Computed values

Formula & Case & Method & Remark & Initial-state contribution to the In 1s binding energy shift from the average over In atoms in the defect-free film [eV] & Initial-state In 1s core-level shift (CLS) from the same atom's binding energy in the pristine structure [eV] \\
\hline
low-density a-InGaZnO4 model with ρ = 5.24 g·cm⁻³ & In atom (bonded to 5 O; 3.99 Å from the defect) at interstitial H (charge -1; as a hydroxyl; nearest metals Zn at 2.7 Å, In at 2.8 Å, Ga at 2.8 Å, In at 3.0 Å and Zn at 3.1 Å) & r2SCAN & not checked against measurements; a learned potential made the glass; metals trap two of the electrons, and in HSE06 such forms are almost never as stable as charge +1; includes a lasting rearrangement of the glass; without the cell's charged background, about 0.2 eV higher per unit of positive charge; with the core hole its sign may differ & -0.13 & 0.02 \\